crystal & space group & system & theory & remark & result \\
\hline
orthorhombic LuInO$_3$ & Pnma & (100) surface plane, thickness t = 11.4 Å & PBEsol & - & electron affinity (EA) 4.14 eV \\
tetragonal Ag$_2$BeSnTe$_4$ & I$\bar{4}$2m & (100) surface, 6.1 Å thick layer & PBEsol & - & electron affinity (EA) 4.76 eV \\
MgSiPAs & Cc & - & HISS & - & electron band mass 0.33 mₑ \\
NbNiB & P-62m & Co substituting for Ni, 1 in 9 & r2SCAN & - & unit cell dimension a 5.891 angstrom; c lattice constant 3.295 angstrom; doped-site bond distance d$_{avg}$, averaged over the 12 nearest neighbours 2.484 angstrom; change in cell volume per atom 0.062 % \\
monoclinic Co$_2$Pt$_4$CuAl & Cm & (010) surface plane, thickness t = 4.1 Å & r2SCAN & - & mean NN distance 2.516 angstrom; height difference between the highest and lowest nuclei in the film 2.912 angstrom; shortest interatomic contact 2.339 angstrom \\
triclinic La$_3$YCu$_4$S$_4$Te$_4$ & P1 & - & r2SCAN & - & directionally averaged hole effective mass (harmonic mean) 0.418 mₑ; VRH shear modulus G 33.60 GPa; E$_{VRH}$ 86.14 GPa; E$_{mix}$ (ref. YCuSTe and LaCuSTe, both P21/c) 2.180 meV/atom; ν (Hill average) 0.282; polycrystalline longitudinal sound velocity 4.209 km s⁻¹ \\
monoclinic ordered Hf$_{0.25}$Ti$_{0.75}$Ge$_{0.5}$Si$_{1.5}$ & C2 & neutral silicon vacancy ($\mathrm{V_{Si}}$) (next to 4 Ge, 1 Hf, 5 Si and 4 Ti), supercell size: 36 atoms, reference: pure elements & HSE06 & doubtful: it includes the strain energy of another functional's geometry & energy of formation 2.48 eV \\
tetragonal Pb$_3$Sn$_2$S$_4$Se & I4mm & - & r2SCAN & - & theoretical E$_g$ (direct) 0.163 eV \\
Y5Cu4Ga & P4/mmm & (110) surface, 7.3 Å film & HSE06 & - & theoretical VBM–CBM gap 0.00 eV \\
tetragonal FePt$_4$Ni$_3$ & I4/mmm & (100) surface plane, thickness t = 5.7 Å & r2SCAN & - & vacuum work function 5.16 eV \\
tetragonal Sr$_2$Rh$_3$PtGa$_4$ & P$\bar{4}$m2 & neutral platinum on the gallium site ($\mathrm{Pt_{Ga}}$) (site 2 of 3), 30-atom simulation cell & r²SCAN+rVV10 & - & D(E) averaged from about 0.4 eV below to about 0.4 eV above E$_F$ 0.404 states/eV per atom \\
HfTi4MoN6 & C2/m & - & PET-OMat-S (machine-learned potential) & - & average volume per atom 10.1 Å³ per atom \\
monoclinic Ag$_2$HgGeSe$_2$Te$_2$ & C2 & cadmium replacing mercury ($\mathrm{Cd_{Hg}}$), substitution level 1/4 & r²SCAN+D3(BJ) & doubtful: it includes the strain energy of another functional's geometry & substitution energy -0.77 eV \\
orthorhombic VPd & Pnma & (110) surface plane, thickness t = 9.8 Å & SevenNet-l3i5 (machine-learned potential) & - & specific surface energy 1.74 J m⁻² \\
monoclinic HfZrCoSi$_2$ & C2/m & - & PBEsol & - & D(E) averaged from about 0.4 eV below to about 0.4 eV above E$_F$ 0.617 states/eV per atom \\
Fe2Co2Al7 & C2/m & - & HSE03 & - & D(E) averaged from about 0.4 eV below to about 0.4 eV above E$_F$ 0.177 states/eV per atom; spin polarization near E$_F$ 6.00 %; largest atomic spin magnetic moment 2.361 Bohr magnetons \\